Computed values

| compound | space group | functional | result |
|---|---|---|---|
| EuPuF6 | Fm-3m | HSE06 | calculated minimum direct energy gap 0.18 eV |
| CuIn3Sb2Te2 | P-4m2 | GW (G0W0@HSE06) | calculated minimum direct energy gap 0.63 eV |
| Cu2HgSiSe2S2 | C2 | GW (G0W0@r2SCAN) | calculated minimum direct energy gap 1.13 eV; calculated band-gap energy (incl. SOC) 1.13 eV; calculated minimum direct band gap with spin-orbit coupling 1.13 eV |
| Cu2CdGeSe2S2 | C2 | GW (G0W0@r2SCAN) | calculated minimum direct energy gap 1.12 eV; calculated band-gap energy (incl. SOC) 1.11 eV; calculated minimum direct band gap with spin-orbit coupling 1.11 eV |